Crystal, Space group, Case, Theory, Remark, Result
LiYSTe, "R-3m, No. 166", -, HSE06 hybrid DFT, -, frequency of the lowest Γ-point optical mode (negative values denote imaginary frequencies) 59.81 cm⁻¹
Bi2SSe2, "R-3m, No. 166", -, HSE06+D3, -, frequency of the lowest Γ-point optical mode (negative values denote imaginary frequencies) 37.21 cm⁻¹
CdSnSe2, "P-4m2, No. 115", -, HSE06 hybrid DFT, -, frequency of the lowest Γ-point optical mode (negative values denote imaginary frequencies) -50.57 cm⁻¹
Sc4PS4, "I4/m, No. 87", -, GGA-PBEsol, -, frequency of the lowest Γ-point optical mode (negative values denote imaginary frequencies) 136.6 cm⁻¹; phonon-limited in-plane resistivity ρab at 300 K 28.52 uOhm cm; e-ph resistivity at 300 K (I ∥ c) 28.38 uOhm cm; electron-phonon coupling strength λ 0.236; average distance an electron travels between collisions at 300 K 9.964 nm
CaHfN2, I41/amd, -, PET-OMat-S (machine-learned potential), -, frequency of the lowest Γ-point optical mode (negative values denote imaginary frequencies) -205.4 cm⁻¹
K3BrI2, "P-3m1, No. 164", -, r2SCAN meta-GGA, -, frequency of the lowest Γ-point optical mode (negative values denote imaginary frequencies) 44.90 cm⁻¹
NiRh4, "Immm, No. 71", -, MACE-MPA-0 (machine-learned potential), -, frequency of the lowest Γ-point optical mode (negative values denote imaginary frequencies) 104.4 cm⁻¹
Pt2SeS, "Fmmm, No. 69", -, PET-OMAD-S (machine-learned potential), -, frequency of the lowest Γ-point optical mode (negative values denote imaginary frequencies) 56.13 cm⁻¹
Ag3PS4 (silver thiophosphate), "Pmn21, No. 31", (100) in-plane biaxial strain of +0.5%, GGA-PBEsol, -, frequency of the lowest Γ-point optical mode (negative values denote imaginary frequencies) 31.20 cm⁻¹
MgSr5S6, "C2/m, No. 12", uniaxial strain ∥ [010]: +1.2%, HSE06 hybrid DFT, -, frequency of the lowest Γ-point optical mode (negative values denote imaginary frequencies) 72.68 cm⁻¹
Ti3Pt4, I4/mmm, +1.6% uniaxial strain along [100], HSE06 hybrid DFT, -, frequency of the lowest Γ-point optical mode (negative values denote imaginary frequencies) 64.32 cm⁻¹
ScYF6, "Fm-3m, No. 225", -, PET-MAD-S 1.6 (machine-learned potential), -, frequency of the lowest Γ-point optical mode (negative values denote imaginary frequencies) -41.27 cm⁻¹
BaAg2SnS4, I222, -1.2% uniaxial strain along [010], GGA-PBEsol, -, frequency of the lowest Γ-point optical mode (negative values denote imaginary frequencies) 43.68 cm⁻¹
Ti2S, "P63/mmc, No. 194", -, r2SCAN meta-GGA, -, frequency of the lowest Γ-point optical mode (negative values denote imaginary frequencies) 117.7 cm⁻¹
VZn2AcN4, "I-42m, No. 121", uniaxial strain ∥ [001]: -1%, GGA-PBEsol, -, "frequency of the lowest Γ-point optical mode (negative values denote imaginary frequencies) 134.1 cm⁻¹; mean high-frequency relative permittivity 9.407; n_avg (long-wavelength limit, mean over directions) 3.067"
RhBa4AsBrCl, "P2/m, No. 10", "+2% [010] uniaxial strain, lateral dimensions fixed", GGA-PBEsol, -, frequency of the lowest Γ-point optical mode (negative values denote imaginary frequencies) 30.70 cm⁻¹
SrV2O6 (strontium metavanadate), "C2/m, No. 12", (010) in-plane biaxial strain of +2.4%, r2SCAN meta-GGA, -, "frequency of the lowest Γ-point optical mode (negative values denote imaginary frequencies) 76.46 cm⁻¹; mean high-frequency relative permittivity 4.270; n_avg (long-wavelength limit, mean over directions) 2.066"
Ta2Nb2Pt, Cm, -, r2SCAN meta-GGA, -, frequency of the lowest Γ-point optical mode (negative values denote imaginary frequencies) 100.3 cm⁻¹
Hf3S, "R-3c, No. 167", -, r2SCAN meta-GGA, -, frequency of the lowest Γ-point optical mode (negative values denote imaginary frequencies) 58.49 cm⁻¹
Ag2CaGeCl6, R3, -, MACE-MPA-0 (machine-learned potential), -, frequency of the lowest Γ-point optical mode (negative values denote imaginary frequencies) 26.04 cm⁻¹
Ga2InN3, "Imm2, No. 44", -, GGA-PBEsol, -, frequency of the lowest Γ-point optical mode (negative values denote imaginary frequencies) 125.5 cm⁻¹; mean phonon thermal conductivity κph at a temperature of 300 K 79.25 W m⁻¹ K⁻¹; average κL at 300 K (isotopically pure) 86.98 W m⁻¹ K⁻¹
MnCo, Cmmm, -, MEAM (force field), not the ground state, frequency of the lowest Γ-point optical mode (negative values denote imaginary frequencies) 144.0 cm⁻¹
Sr2ScNbO6, Fm-3m, on the lattice of Sr2AlNbO6, r2SCAN+D3(BJ)-ATM, -, "frequency of the lowest Γ-point optical mode (negative values denote imaginary frequencies) -203.9 cm⁻¹; mean high-frequency relative permittivity 4.505; n_avg (long-wavelength limit, mean over directions) 2.123; birefringence (ne − no) 0.000"
ScIn2Al, I-4m2, -, GGA-PBEsol, -, frequency of the lowest Γ-point optical mode (negative values denote imaginary frequencies) 82.54 cm⁻¹
Ni5Ag, Cmmm, -, GGA-PBEsol, -, frequency of the lowest Γ-point optical mode (negative values denote imaginary frequencies) 139.5 cm⁻¹
GaNi2Y, "R-3m, No. 166", -, GGA-PBEsol, -, frequency of the lowest Γ-point optical mode (negative values denote imaginary frequencies) 113.9 cm⁻¹; phonon-limited in-plane resistivity ρab at 300 K 9.933 uOhm cm; e-ph resistivity at 300 K (I ∥ c) 29.20 uOhm cm; electron-phonon coupling strength λ 0.355; average distance an electron travels between collisions at 300 K 7.499 nm
InLa3O, "P4/mmm, No. 123", -, HSE06 hybrid DFT, -, frequency of the lowest Γ-point optical mode (negative values denote imaginary frequencies) 65.04 cm⁻¹
L21 MnCo2Sb, -, -, DFT-LDA, -, frequency of the lowest Γ-point optical mode (negative values denote imaginary frequencies) 192.9 cm⁻¹
CdZnBe2S4, "Pm, No. 6", -, MACE-MPA-0 (machine-learned potential), -, frequency of the lowest Γ-point optical mode (negative values denote imaginary frequencies) 64.40 cm⁻¹
CuK2Cl, "Cmcm, No. 63", in the K2CuBr lattice, GGA-PBEsol, "doubtful: a control may not isolate what it is meant to, or may not be quite as described", frequency of the lowest Γ-point optical mode (negative values denote imaginary frequencies) 29.14 cm⁻¹
Au2InSn2Sb, P-4m2, -, PET-OMAD-S (machine-learned potential), -, frequency of the lowest Γ-point optical mode (negative values denote imaginary frequencies) 35.21 cm⁻¹
pyrochlore V2Lu2O7, -, uniaxial strain ∥ [110]: +1.2%, MACE-MPA-0 (machine-learned potential), -, frequency of the lowest Γ-point optical mode (negative values denote imaginary frequencies) 37.11 cm⁻¹